First-principles data

* CaPb2P2 (space group P63/mmc): r2SCAN+rVV10 formation energy relative to the convex hull 32 meV/atom, cohesive energy per atom 3.69 eV atom⁻¹, ρ_calc 5.79 g/cm³, DFT+SOC formation energy -0.540 eV atom⁻¹
* Li3Tb2HoSe6 (space group C2/m): DFT (r2SCAN) Li–Se nearest-neighbor distance 2.83 Å, Ho–Se nearest-neighbor distance 2.84 Å, Tb–Se nearest-neighbor distance 2.86 Å
* AsGe3Te4Y8 (space group R-3m, rhombohedral): r2SCAN+rVV10 spectral reflectance R(λ) at 450 nm 33 %, spectral reflectance R(λ) at 550 nm 36 %, spectral reflectance R(λ) at 633 nm 38 %, spectral reflectance R(λ) at 650 nm 38 %
* Br4Hg2Np (space group P-1, triclinic): r2SCAN+U fully spin-polarised energy range at the top of the valence band 0.26 eV, opposite-spin conduction band edge above the CBM 0.01 eV
* Br8Pa2Se (space group C2/m, monoclinic): r2SCAN+rVV10 shifted to the HSE06 gap refractive index along c* at a wavelength of 589 nm 2.18, refractive index n_b at 589 nm 2.95, refractive index at 589 nm for light polarized along a 3.54
* AuNTiZr (space group Cmcm, orthorhombic): DFT (r2SCAN) ρλ along the worst axis 35.7 ×10⁻¹⁶ Ω m²
* IrOSc3 (space group R-3c, rhombohedral): DFT (r2SCAN) intraband plasma frequency 2.93 eV, r.m.s. Fermi speed 2.43 ×10⁵ m/s, ρ_0λ product 15.3 ×10⁻¹⁶ Ω m², lowest free-carrier plasma energy 2.45 eV, maximum plasma frequency 3.13 eV, electrical resistivity times electron mean free path (ρ·λ) for transport along the best axis 13.6 ×10⁻¹⁶ Ω m²
* Rb2CoH5 (space group P4/mmm): DFT (r2SCAN) density-of-states mass of conduction electrons 4.5 m_e, effective conduction band density of states (300 K) 2.4e+20 cm⁻³, E_CB2 − E_CB1 1.62 eV, hole effective mass 23 m_e, DOS effective mass m*_DOS (holes) 24 m_e, effective valence band density of states (300 K) 3e+21 cm⁻³
* Cs2F12Mg3V (space group C2/m, monoclinic): r2SCAN+U formation energy relative to the convex hull 35 meV/atom, ρ_calc 3.73 g/cm³
* Ca8IrGa2 (space group C2/m): DFT (r2SCAN) average Bader volume of Ca 18.2 Å3, average Bader volume of Ir 62.8 Å3, average Bader volume of Ga 57.3 Å3
* Na2Se6Y2Zr (space group C2/m, monoclinic): r2SCAN+rVV10 shifted to the HSE06 gap calculated onset energy in excess of the band gap E_g 0.70 eV, optical absorption edge at 10 μm⁻¹ (direct transitions only) 2.89 eV, 589 nm absorption coefficient due to k-conserving transitions 0.00 per μm, ideal solar cell efficiency for a 0.5 μm thick absorber with direct absorption only 5.4 %
* O14Rb2Se2U3 (space group P-1, triclinic): DFT (r2SCAN) average volume per atom 19 Å³/atom